Calculated properties

When Be<sub>4</sub>CuLi (F-43m, cubic) is calculated with r²SCAN, the net spin moment is 0.00 μB/atom. When AuSi<sub>3</sub>C<sub>4</sub>As (P3m1, trigonal) is calculated with r²SCAN, the modulus of rigidity is 122 GPa and the E-modulus is 301 GPa.